DFT results

crystal, space group, theory, result
Ca3Fe3N5, P-1, DFT-r2SCAN, electron DOS effective mass 3.6 m_e; effective density of states in the conduction band at 300 K 1.7e+20 cm⁻³; spacing of the two lowest conduction bands in the spin channel of the CBM 0.00 eV; effective mass of holes 6.1 m_e; hole density-of-states effective mass 6.1 m_e; effective density of states in the valence band at 300 K 3.8e+20 cm⁻³
α-La2W2O9, -, DFT-r2SCAN, electron DOS effective mass 5.0 m_e; effective density of states in the conduction band at 300 K 2.8e+20 cm⁻³; energy separation between the two lowest conduction bands 0.31 eV; effective mass of holes 3.7 m_e; hole density-of-states effective mass 4.3 m_e; effective density of states in the valence band at 300 K 2.3e+20 cm⁻³